compound  space group  system  method  remark  surface energy [J/m2]
tetragonal Ir3Rh(100) surface  I4/mmm  3.8 Å film  HISS  doubtful: it includes the strain energy of another functional's geometry  3.32
RuCo4Ni  Amm2  (110) surface, 6.4 Å film  PBEsol  -  3.05
trigonal Pd2Se3Sn(0001) surface  P-3m1  5.0 Å film  r2SCAN+SOC  doubtful: it includes the strain energy of another functional's geometry  0.37
monoclinic AcLaS4(010) surface  Cm  5.2 Å film  SCAN  doubtful: it includes the strain energy of another functional's geometry  0.55
orthorhombic CuNaTe3Zr(100) surface  Pnma  22.1 Å film  r2SCAN+D3(BJ)  -  0.35
rhombohedral NTi3(10-10) surface  R-3c  5.9 Å film  r²SCAN  -  2.49
tetragonal AgAl(100) surface  P4/nmm  7.1 Å film  r²SCAN  -  1.05
SrMgZn2F8  Cmmm  (010) surface, 3.5 Å film  vdW-DF  doubtful: it includes the strain energy of another functional's geometry  0.77
rhombohedral MoPd4(10-11) surface  R-3m  4.7 Å film  MACE-MPA-0 (machine-learned potential)  -  1.64
hexagonal AlCoTi(10-10) surface  P6_3/mmc  3.6 Å film  PBEsol  -  2.29
Ti3Co2Cu  P-3m1  (10-10) surface, 7.2 Å film  EAM (force field)  -  1.85
orthorhombic CdMgTe5Zn3(010) surface  Imm2  8.8 Å film  PET-MAD-S 1.6 (machine-learned potential)  -  0.34